Relaxed structures from a DFT study of a 6-layer stack of BN in Ab Bc Ca Bc Ca Bc stacking; sites lettered from the bottom, anions in capitals

They can include metastable forms, forms that only their symmetry keeps from distorting, and reference structures, such as a clean host or a free molecule. Many lattices were held, and may come from another functional.

A free-standing sheet (6 B and 6 N atoms), relaxed in r2SCAN+rVV10:
12
Lattice="2.1632 -1.2489 0 2.1632 1.2489 0 0 0 30" pbc="T T F"
N 0 0 6.831
B 1.442 0 6.833
N 1.442 0 10.109
B 2.884 0 10.11
B 0 0 13.372
N 2.884 0 13.372
N 1.442 0 16.63
B 2.884 0 16.63
B 0 0 19.89
N 2.884 0 19.89
N 1.442 0 23.167
B 2.884 0 23.165

A free-standing sheet (6 B and 6 N atoms), relaxed in rev-vdW-DF2:
12
Lattice="2.1726 -1.2544 0 2.1726 1.2544 0 0 0 30" pbc="T T F"
N 0 0 6.839
B 1.448 0 6.84
N 1.448 0 10.111
B 2.897 0 10.112
B 0 0 13.373
N 2.897 0 13.373
N 1.448 0 16.629
B 2.897 0 16.629
B 0 0 19.887
N 2.897 0 19.887
N 1.448 0 23.16
B 2.897 0 23.158

A free-standing sheet (6 B and 6 N atoms), relaxed in optB86b-vdW:
12
Lattice="2.1739 -1.2551 0 2.1739 1.2551 0 0 0 30" pbc="T T F"
N 0 0 6.87
B 1.449 0 6.871
N 1.449 0 10.128
B 2.899 0 10.129
B 0 0 13.378
N 2.899 0 13.378
N 1.449 0 16.624
B 2.899 0 16.624
B 0 0 19.87
N 2.899 0 19.87
N 1.449 0 23.129
B 2.899 0 23.128

A free-standing sheet (6 B and 6 N atoms), relaxed in LDA:
12
Lattice="2.156 -1.2447 0 2.156 1.2447 0 0 0 30" pbc="T T F"
N 0 0 6.926
B 1.437 0 6.929
N 1.437 0 10.155
B 2.875 0 10.156
B 0 0 13.387
N 2.875 0 13.387
N 1.437 0 16.616
B 2.875 0 16.616
B 0 0 19.844
N 2.875 0 19.844
N 1.437 0 23.072
B 2.875 0 23.069
